Computed values

Crystal; System; Theory; Remark; Result
amorphous In-Ga-Zn oxide (In:Ga:Zn = 4:1:1); "O atom (bonded to 4 In; 2.34 Å from the defect) at an O vacancy (charge +2; the missing O was bonded to 3 In and 1 Ga; nearest metals Ga at 1.6 Å, In at 2.1 Å, In at 2.5 Å, In at 2.8 Å and In at 3.3 Å)"; LAK on r2SCAN geometries; "such values missed their lab check; a learned potential made the glass"; ¹⁷O NMR quadrupolar coupling parameter C_Q 2.09 MHz
amorphous In-Ga-Zn-O (In:Ga:Zn = 3:2:1); "O atom (neighbours Ga at 1.83 Å (which has 4 O), Zn at 2.06 Å (4 O), In at 2.14 Å (5 O), Zn at 2.16 Å (5 O); 2.58 Å from the defect) at an O vacancy (charge +2; the missing O was bonded to 2 In and 1 Ga; nearest metals In at 2.2 Å, Ga at 2.3 Å, In at 2.6 Å, In at 3.0 Å and Ga at 3.4 Å)"; LAK on r2SCAN geometries; "such values missed their lab check; a learned potential made the glass"; "¹⁷O NMR quadrupolar coupling parameter C_Q 2.46 MHz; η_Q 0.63"
amorphous In-Ga-Zn oxide (In:Ga:Zn = 1:1:4); "O atom (bonded to 4 Zn; 3.93 Å from the defect) at an O vacancy holding two H (charge +2; as one H on metal and a hydroxyl; the missing O was bonded to 1 In and 3 Zn; nearest metals Zn at 1.9 Å, Zn at 2.0 Å, Zn at 2.4 Å, In at 2.6 Å and Ga at 3.1 Å)"; r2SCAN meta-GGA; "such values missed their lab check; a learned potential made the glass"; "¹⁷O NMR quadrupolar coupling parameter C_Q 2.73 MHz; η_Q 0.89"
amorphous indium zinc oxide with an atomic In:Zn ratio of 1:2; "O atom (bonded to 2 In and 1 Zn; 2.93 Å from the defect) at an O vacancy (charge +2; the missing O was bonded to 3 In and 1 Zn; nearest metals In at 2.3 Å, Zn at 2.5 Å, In at 2.7 Å, In at 3.2 Å and In at 3.3 Å)"; HSE06 on r2SCAN geometries; "such values missed their lab check; a learned potential made the glass"; ¹⁷O NMR quadrupolar coupling parameter C_Q -3.62 MHz
amorphous indium gallium oxide with an atomic In:Ga ratio of 3:1; "O atom (bonded to 1 In and 2 Ga; 3.44 Å from the defect) at an O vacancy holding one H (charge +1; as H on metal; the missing O was bonded to 1 In and 2 Ga; nearest metals Ga at 1.8 Å, Ga at 2.2 Å, In at 2.3 Å, In at 3.2 Å and Ga at 3.2 Å)"; HSE06 on r2SCAN geometries; "such values missed their lab check; a learned potential made the glass"; ¹⁷O NMR quadrupolar coupling parameter C_Q 6.33 MHz
amorphous In-Ga-Zn-O (In:Ga:Zn = 2:1:3); "O atom (bonded to 1 In and 3 Zn; 2.68 Å from the defect) at interstitial H (charge -1; as a hydroxyl; nearest metals Zn at 2.4 Å, Zn at 2.6 Å, In at 2.7 Å, In at 2.7 Å and Zn at 2.8 Å)"; r2SCAN meta-GGA; "such values missed their lab check; a learned potential made the glass; it may ionize in a larger cell; metals trap two of the electrons, and in HSE06 such forms are almost never as stable as charge +1; includes a lasting rearrangement of the glass"; "¹⁷O NMR quadrupolar coupling parameter C_Q 3.17 MHz; η_Q 0.73"
amorphous indium gallium oxide with an atomic In:Ga ratio of 1:1; "O atom (bonded to 4 In; 3.72 Å from the defect) (the higher in coupling of 2 such) at interstitial H (charge -1; as a hydroxyl; nearest metals In at 2.7 Å, In at 2.7 Å, Ga at 2.9 Å, In at 3.0 Å and In at 3.0 Å)"; HSE06 on r2SCAN geometries; "such values missed their lab check; a learned potential made the glass; metals trap two of the electrons, and in HSE06 such forms are almost never as stable as charge +1"; ¹⁷O NMR quadrupolar coupling parameter C_Q -1.29 MHz
amorphous InGaZnO4 (cooled at 270 K/ps); "O atom (bonded to 2 In, 1 Ga and 1 Zn; 2.93 Å from the defect) at interstitial H (charge -1; as H on metal; nearest metals Zn at 1.6 Å, In at 1.9 Å, Zn at 2.9 Å, In at 3.1 Å and Ga at 3.2 Å)"; LAK on r2SCAN geometries; "such values missed their lab check; a learned potential made the glass; usually not the lowest form at this charge; the sign means little, as η is near 1"; ¹⁷O NMR quadrupolar coupling parameter C_Q 1.65 MHz
amorphous In-Ga-Zn-O (In:Ga:Zn = 1:3:6); "O atom (bonded to 1 Ga and 3 Zn; 2.90 Å from the defect) at interstitial H (charge +1; as a hydroxyl; nearest metals Zn at 2.5 Å, Zn at 2.5 Å, Zn at 2.5 Å, In at 2.6 Å and Zn at 3.1 Å)"; HSE06 on r2SCAN geometries; "such values missed their lab check; a learned potential made the glass; the sign means little, as η is near 1"; ¹⁷O NMR quadrupolar coupling parameter C_Q 1.64 MHz
a-Ga2O3; "O atom (of a hydroxyl; neighbours Ga at 1.95 Å (which has 5 O), Ga at 1.96 Å (5 O); H at 0.975 Å; 0.98 Å from the defect) at interstitial H (charge +1; as a hydroxyl; nearest metals Ga at 2.3 Å, Ga at 2.4 Å, Ga at 2.5 Å, Ga at 2.7 Å and Ga at 3.1 Å)"; LAK on r2SCAN geometries; "such values missed their lab check; a learned potential made the glass"; "¹⁷O NMR quadrupolar coupling parameter C_Q -5.96 MHz; η_Q 0.68"
amorphous In-Ga-Zn-O (In:Ga:Zn = 1:1:2); O atom (bonded to 2 Ga and 1 Zn at 1.87 to 1.91 Å), non-defective cell, melt-quench realization 6; LAK on r2SCAN geometries; "such values missed their lab check; a learned potential made the glass"; ¹⁷O NMR quadrupolar coupling parameter C_Q 6.50 MHz
amorphous In-Ga-Zn oxide (In:Ga:Zn = 2:1:2); "O atom (bonded to 3 In and 1 Zn; 3.52 Å from the defect) at an O vacancy (charge 0; the missing O was bonded to 1 In, 1 Ga and 1 Zn; nearest metals Zn at 1.7 Å, In at 1.8 Å, Ga at 2.4 Å, Zn at 2.9 Å and In at 3.2 Å)"; LAK on r2SCAN geometries; "such values missed their lab check; a learned potential made the glass"; ¹⁷O NMR quadrupolar coupling parameter C_Q -1.89 MHz
amorphous In-Ga-Zn-O (In:Ga:Zn = 5:1:3); "O atom (neighbours Zn at 1.99 Å (which has 4 O), In at 2.13 Å (5 O), In at 2.15 Å (5 O), In at 2.19 Å (5 O); 2.43 Å from the defect) at an O vacancy holding one H (charge +1; as H on metal; the missing O was bonded to 3 In and 1 Zn; nearest metals In at 2.0 Å, In at 2.4 Å, In at 2.5 Å, Zn at 2.9 Å and In at 3.4 Å)"; r2SCAN meta-GGA; "such values missed their lab check; a learned potential made the glass; the structure isn't a minimum in HSE06; the sign means little, as η is near 1"; "¹⁷O NMR quadrupolar coupling parameter C_Q 1.47 MHz; η_Q 0.86"
a-In2O3; O atom (bonded to 3 In at 2.08 to 2.38 Å), non-defective cell, melt-quench realization 4; HSE06 on r2SCAN geometries; "such values missed their lab check; a learned potential made the glass"; ¹⁷O NMR quadrupolar coupling parameter C_Q 4.15 MHz
amorphous indium gallium oxide with an atomic In:Ga ratio of 2:1; O atom (bonded to 2 In and 1 Ga at 1.85 to 2.25 Å), non-defective cell, melt-quench realization 2; r2SCAN meta-GGA; "such values missed their lab check; a learned potential made the glass"; "¹⁷O NMR quadrupolar coupling parameter C_Q -2.42 MHz; η_Q 0.84"
amorphous In-Ga-Zn-O (In:Ga:Zn = 1:3:2); "O atom (bonded to 2 Ga and 2 Zn; 3.88 Å from the defect) at interstitial H (charge -1; as a hydroxyl; nearest metals Ga at 2.4 Å, Zn at 2.6 Å, In at 2.9 Å, Zn at 3.0 Å and Zn at 3.0 Å)"; LAK on r2SCAN geometries; "such values missed their lab check; a learned potential made the glass; metals trap two of the electrons, and in HSE06 such forms are almost never as stable as charge +1; includes a lasting rearrangement of the glass"; ¹⁷O NMR quadrupolar coupling parameter C_Q 3.35 MHz
amorphous In-Ga-Zn-O (In:Ga:Zn = 3:1:2); O atom (bonded to 2 In and 2 Zn at 2.01 to 2.31 Å), non-defective cell, melt-quench realization 6; r2SCAN meta-GGA; "such values missed their lab check; a learned potential made the glass"; "¹⁷O NMR quadrupolar coupling parameter C_Q -2.51 MHz; η_Q 0.81"
amorphous In-Ga-Zn-O (In:Ga:Zn = 5:1:6); O atom (bonded to 2 In and 2 Zn at 2.04 to 2.29 Å), non-defective cell, melt-quench realization 3; r2SCAN meta-GGA; "such values missed their lab check; a learned potential made the glass"; "¹⁷O NMR quadrupolar coupling parameter C_Q 3.85 MHz; η_Q 0.87"
amorphous indium zinc oxide with an atomic In:Zn ratio of 5:1; "O atom (bonded to 3 In and 1 Zn; 3.11 Å from the defect) at an O vacancy (charge +2; the missing O was bonded to 4 In; nearest metals In at 2.1 Å, In at 2.2 Å, In at 2.4 Å, In at 2.8 Å and In at 3.6 Å)"; r2SCAN meta-GGA; "such values missed their lab check; a learned potential made the glass"; "¹⁷O NMR quadrupolar coupling parameter C_Q 4.59 MHz; η_Q 0.78"
amorphous Ga-Zn oxide (Ga:Zn = 2:1); "O atom (bonded to 2 Ga and 1 Zn; 3.08 Å from the defect) at interstitial H (charge -1; as H on metal; nearest metals Ga at 1.7 Å, Ga at 1.8 Å, Ga at 3.2 Å, Ga at 3.3 Å and Ga at 3.6 Å)"; LAK on r2SCAN geometries; "such values missed their lab check; a learned potential made the glass; usually not the lowest form at this charge; includes a lasting rearrangement of the glass"; ¹⁷O NMR quadrupolar coupling parameter C_Q -4.74 MHz
amorphous In-Ga-Zn-O (In:Ga:Zn = 4:2:3); "O atom (bonded to 2 In and 1 Ga; to 3 In and 1 Ga without the defect; 3.36 Å from the defect) at interstitial H (charge -1; as a hydroxyl; nearest metals Zn at 2.5 Å, In at 2.7 Å, In at 2.7 Å, In at 2.9 Å and Ga at 3.1 Å)"; r2SCAN meta-GGA; "such values missed their lab check; a learned potential made the glass; it may ionize in a larger cell; metals trap two of the electrons, and in HSE06 such forms are almost never as stable as charge +1; the sign means little, as η is near 1"; "¹⁷O NMR quadrupolar coupling parameter C_Q -3.99 MHz; η_Q 0.97"
amorphous In-Ga-Zn oxide (In:Ga:Zn = 2:1:1); O atom (bonded to 1 Ga and 2 Zn at 1.83 to 1.93 Å), defect-free, quenched sample 3; LAK on r2SCAN geometries; "such values missed their lab check; a learned potential made the glass"; ¹⁷O NMR quadrupolar coupling parameter C_Q 4.45 MHz
amorphous In-Ga-Zn oxide (In:Ga:Zn = 3:1:1); "O atom (bonded to 2 In and 1 Ga; 3.87 Å from the defect) at an O vacancy holding one H (charge +1; as H on metal; the missing O was bonded to 2 In and 2 Zn; nearest metals Zn at 1.8 Å, In at 2.2 Å, Zn at 2.6 Å, In at 3.1 Å and Ga at 3.1 Å)"; r2SCAN meta-GGA; "such values missed their lab check; a learned potential made the glass"; "¹⁷O NMR quadrupolar coupling parameter C_Q 3.22 MHz; η_Q 0.65"
amorphous In-Ga-Zn-O (In:Ga:Zn = 2:3:1); O atom (bonded to 1 In and 2 Ga at 1.86 to 2.21 Å), non-defective cell, melt-quench realization 1; r2SCAN meta-GGA; "such values missed their lab check; a learned potential made the glass"; "¹⁷O NMR quadrupolar coupling parameter C_Q 5.04 MHz; η_Q 0.37"
amorphous In-Ga-Zn-O (In:Ga:Zn = 10:1:1); "O atom (bonded to 3 In; 3.24 Å from the defect) at interstitial H (charge +1; as a hydroxyl; nearest metals In at 2.6 Å, In at 2.7 Å, In at 2.8 Å, Ga at 3.0 Å and In at 3.2 Å)"; HSE06 on r2SCAN geometries; "such values missed their lab check; a learned potential made the glass"; ¹⁷O NMR quadrupolar coupling parameter C_Q 6.56 MHz
amorphous indium zinc oxide with an atomic In:Zn ratio of 2:1; O atom (bonded to 3 In and 1 Zn at 1.91 to 2.34 Å), non-defective cell, melt-quench realization 1; LAK on r2SCAN geometries; "such values missed their lab check; a learned potential made the glass"; ¹⁷O NMR quadrupolar coupling parameter C_Q 1.63 MHz
amorphous In-Ga-Zn-O (In:Ga:Zn = 2:2:1); O atom (bonded to 2 In and 1 Ga at 1.84 to 2.22 Å), non-defective cell, melt-quench realization 3; LAK on r2SCAN geometries; "such values missed their lab check; a learned potential made the glass"; ¹⁷O NMR quadrupolar coupling parameter C_Q 5.13 MHz
amorphous In-Zn oxide (In:Zn = 1:1); "O atom (bonded to 2 In and 1 Zn; 3.06 Å from the defect) at interstitial H (charge +1; as a hydroxyl; nearest metals In at 2.5 Å, In at 2.6 Å, In at 2.9 Å, In at 3.2 Å and Zn at 3.2 Å)"; r2SCAN meta-GGA; "such values missed their lab check; a learned potential made the glass; includes a lasting rearrangement of the glass"; "¹⁷O NMR quadrupolar coupling parameter C_Q -2.72 MHz; η_Q 0.80"